Compound & Case & Method & Remark & Result \\
\hline
perovskite SrTiO3 with 4 Y for Sr and 4 Al for Ti in 8 formula units & one quasi-random cell, stress-free, space group P1, pseudocubic axes a ≤ b ≤ c, single domain at 0 K and fixed strain & r2SCAN+rVV10 with PBEsol's Born charges and ε∞ & this method missed its lab check; the cell is polar, so this may be a frozen ferroelectric's response; omits the quantum motion that keeps real SrTiO3 non-polar & mean static permittivity 45.7; static permittivity along a 51.0; static permittivity along b 41.7; static permittivity along c 44.5 \\
a single Cu adatom on bare InP(110) & - & rev-vdW-DF2 & the same calculation in r2SCAN+rVV10 missed its lab check on barriers & hopping diffusion barrier in the easiest direction 0.268 eV; hopping diffusion barrier in the second easiest direction 0.821 eV \\
W(CH$_{2}$)* → W* + CH$_{2}$* on the W(110) surface & - & harmonic transition-state theory on r2SCAN+rVV10//rev-vdW-DF2 & the same calculation in rev-vdW-DF2 missed its lab check on barriers & log10 of the forward rate constant in s⁻¹ (200 °C) 10.6; log10 of the forward rate constant in s⁻¹ (300 °C) 11.0; log10 of the forward rate constant in s⁻¹ (400 °C) 11.2; log10 of the backward rate constant in s⁻¹ (300 °C, per site at unit coverages) 7.5 \\
decomposition of surface-bound MoI$_{3}$ to surface-bound MoI$_{2}$ and iodine adatom on Mo(321) & - & r2SCAN+rVV10//rev-vdW-DF2 & the same calculation in rev-vdW-DF2 missed its lab check; a bond is so stretched that an adsorbate may be little more than its pieces & activation barrier from the adsorbed reactant 0.06 eV \\